Calculated properties

Within DFT-r2SCAN, amorphous Co82B12Si6 (remark: a learned potential made the glass; this method failed its lab check) is found to have a lattice component of the thermal conductivity at room temperature of 0.94 W/m-K.